First-principles data

We ran GGA-PBEsol on substitutional Rh on the Al sublattice paired with a single Al vacancy in rhodium aluminide (RhAl) [Pm-3m, #221] (remark: the same calculation in r2SCAN missed its lab check on diffusion in compounds) and found that its migration barrier is 2.01 eV and its activation energy of diffusion, formation plus migration (stoichiometric crystal at 300 °C) is 5.42 eV.
When grain-boundary diffusion of the Al self-interstitial atom in CsCl-type RuAl along the Σ3 (112) symmetric [1-10] tilt boundary is calculated with GGA-PBEsol (remark: not checked against measurements), the migration barrier (along [1-10]) is 0.43 eV and the migration barrier (along [11-1]) is 0.87 eV.
We ran RPBE on Rh self-adatom on fcc Rh(100) (ideal cut) (remark: the same calculation in r2SCAN missed its lab check) and found that its migration barrier is 0.88 eV and its activation energy of diffusion, formation plus migration is 1.53 eV.
We ran PBEsol on r²SCAN geometries on interstitial silver diffusion in cobalt disilicide (CoSi2) [Fm-3m, #225] (remark: not checked against measurements; a lower path may be missing) and found that its migration barrier (in all three dimensions) is 2.94 eV, its solution energy at the highest saddle (against bulk Ag) is 5.01 eV and its migration barrier as a true interstitial, never resting on a host atom's site is 3.43 eV.
When Pd migration by the vacancy mechanism in NiAl [Pm-3m] (on Al's site, paired with a vacancy of Al) is calculated with RPBE on r²SCAN geometries (remark: not checked against measurements; an upper bound; activation energies built on it missed their lab check), the migration barrier (in all three dimensions) is 2.00 eV and the top of the highest hop in which the guest moves (above the lowest guest-vacancy pair) is 0.89 eV.
When Mn migration by the interstitial mechanism in rutile GeO2 [P42/mnm] (path: the lowest for long-range travel along one line, charge +3) is calculated with GGA-PBEsol (remark: not checked against measurements), the migration barrier is 0.57 eV and the migration volume (positive if pressure raises the barrier) is 1.2 Å³.
We ran r²SCAN on the point defect Va_Si in pentatungsten trisilicide (W5Si3) [I4/mcm, #140] (remark: this method missed its lab check on diffusion in compounds) and found that its migration barrier (along c) is 1.24 eV and its activation energy of diffusion, formation plus migration (along c, stoichiometric crystal at 300 °C) is 1.99 eV.
When diffusion of the pair of substitutional Fe and a vacancy on Ti sites in bulk rock-salt TiN is calculated with GGA-PBEsol (remark: not checked against measurements), the migration barrier is 3.16 eV.
We ran HSE06 on r²SCAN geometries on vacancy-mediated ruthenium diffusion in columbium carbide (NbC) [Fm-3m, #225] (on Nb's site, paired with a vacancy of Nb) (remark: not checked against measurements; a hybrid on so coarse a k-mesh is unreliable in a metal; activation energies built on it missed their lab check) and found that its migration barrier (in all three dimensions) is 4.39 eV.
We ran r²SCAN on the Si vacancy on Si-terminated MnP-type NiSi(101) (top atoms shifted to the lowest form found in the cut's own cell) (remark: this method missed its lab check on pure metals' adatoms; a lower path may exist; this form of the face wouldn't be stable in equilibrium) and found that its migration barrier (across [010]) is 1.70 eV and its activation energy of diffusion, formation plus migration (across [010], stoichiometric crystal at 300 °C) is 2.35 eV.
We ran GGA-PBEsol on interstitial tantalum diffusion in diamond-cubic germanium [Fd-3m, #227] (path: the lowest for long-range travel, charge +1) and found that its migration barrier is 1.17 eV.
We ran r²SCAN on interstitial boron diffusion in zinc blende gallium monoarsenide (path: the lowest for long-range travel, charge -1) and found that its migration barrier is 0.92 eV.
We ran HSE on interstitial hafnium diffusion in wurtzite aluminium nitride [P63mc, #186] (path: the lowest for long-range travel within one plane, charge +2) (remark: not checked against measurements) and found that its migration barrier is 2.51 eV.
We ran RPBE on the point defect Va_Zr in zirconium trialuminide (Al3Zr) [I4/mmm, #139] (D023 structure) (remark: the same calculation in r2SCAN missed its lab check on diffusion in compounds) and found that its migration barrier (in the basal plane) is 3.29 eV and its activation energy of diffusion, formation plus migration (in the basal plane, stoichiometric crystal at 300 °C) is 4.71 eV.
We ran RPBE on the Zr atom adsorbed on Si-terminated C49-ZrSi2(021) (ideal cut) (remark: the same calculation in r2SCAN missed its lab check on pure metals' adatoms; a lower path may exist; a lower form of the defect may exist; uses lower magnetic states in which it wasn't relaxed; another, rearranged cut of this plane is lower; this ideal face wouldn't be stable in equilibrium) and found that its migration barrier (across [100]) is 1.63 eV and its activation energy of diffusion, formation plus migration (across [100], stoichiometric crystal at 300 °C) is 3.43 eV.
When diffusion of the interstitial C along the coincidence interface of tetragonal WSi2(110) with Ti-terminated TiN(111) (matched at 4:9 surface cells, rotated by 0.2°, TiN strained by 1.2% and 0.4%) is calculated with r²SCAN (remark: this method missed its lab check; an idealized interface), the migration barrier (along [-111]) is 2.08 eV, the migration barrier (in the plane, perpendicular to [-111]) is 2.08 eV, the migration barrier in the easiest direction minus the bulk's is 1.20 eV and the migration barrier in the easiest direction minus the bulk's, plus the segregation energy is -2.70 eV.
We ran r²SCAN on interstitial manganese diffusion in β-trisilicon tetranitride [P63/m, #176] (path: the lowest for long-range travel along one line, charge 0) (remark: a doubtful electronic state; not checked against measurements) and found that its migration barrier is 0.33 eV and its migration volume (positive if pressure raises the barrier) is 0.7 Å³.
When interstitial silver diffusion in hexagonal lanthanum sesquioxide [P-3m1, #164] (path: the lowest for long-range travel within one plane, charge +1) is calculated with HSE (remark: not checked against measurements), the migration barrier is 0.72 eV, the migration volume (positive if pressure raises the barrier) is 16.1 Å³, the slope of the migration barrier with tensile biaxial strain in the (001) plane is 61 meV/%, the slope of the migration barrier with tensile strain under uniaxial stress along [100] (minimum over orientations) is -32 meV/% and the slope of the migration barrier with tensile strain under uniaxial stress along [100] (maximum over orientations) is 96 meV/%.
We ran RPBE on r²SCAN geometries on interstitial aluminum diffusion in molybdenum mononitride (MoN) [Pnma, #62] (axes b < c < a) (remark: not checked against measurements; the perfect host can distort, which makes this less sure) and found that its migration barrier (along [010]) is 2.04 eV, its migration barrier (in all three dimensions) is 2.34 eV and its solution energy at the highest saddle (against bulk Al) is 8.19 eV.
When vacancy-mediated magnesium diffusion in titanium trialuminide (TiAl3) [I4/mmm, #139] (on Al's site, paired with a vacancy of Al) is calculated with PBEsol on r²SCAN geometries (remark: not checked against measurements; an upper bound; activation energies built on it missed their lab check), the migration barrier (within the (001) plane) is 1.20 eV, the upper bound on the migration barrier (in all three dimensions) is 1.71 eV and the top of the highest hop in which the guest moves (above the lowest guest-vacancy pair) is 0.92 eV.
We ran r²SCAN on an atomic vacancy on the (10-11)-oriented surface of HCP ruthenium (ideal cut, lowest-energy termination) (remark: this method missed its lab check on pure metals' adatoms; may include the magnetism of the slab's underside; uses lower magnetic states in which it wasn't relaxed) and found that its migration barrier (along [010]) is 1.04 eV, its activation energy of diffusion, formation plus migration (along [010]) is 2.30 eV, its migration barrier (across [010]) is 1.40 eV and its activation energy of diffusion, formation plus migration (across [010]) is 2.65 eV.
When Co migration by the interstitial mechanism in TaN [P-6m2] is calculated with RPBE on r²SCAN geometries (remark: not checked against measurements), the migration barrier (in all three dimensions) is 4.05 eV and the solution energy at the highest saddle (against bulk Co) is 10.38 eV.
When interstitial molybdenum diffusion in titanium diboride (TiB2) [P6/mmm, #191] is calculated with HSE06 on r²SCAN geometries (remark: not checked against measurements; a hybrid on so coarse a k-mesh is unreliable in a metal), the migration barrier (within the (001) plane) is 0.86 eV.
When vacancy-mediated copper diffusion in hafnium(IV) carbide (HfC) [Fm-3m, #225] (on C's site, paired with a vacancy of C) is calculated with PBEsol on r²SCAN geometries (remark: not checked against measurements; activation energies built on it missed their lab check), the migration barrier (in all three dimensions) is 3.34 eV and the top of the highest hop in which the guest moves (above the lowest guest-vacancy pair) is 1.74 eV.